{"compound": "Sn3Sb2As", "space_group": "No. 139", "method": "PBEsol", "lowest Γ-point phonon frequency excluding acoustic modes (imaginary reported as negative) [cm^-1]": -44.01}
{"compound": "V5Sn intermetallic", "space_group": "No. 65", "method": "PET-OMAD-S (machine-learned potential)", "lowest Γ-point phonon frequency excluding acoustic modes (imaginary reported as negative) [cm^-1]": 117.6}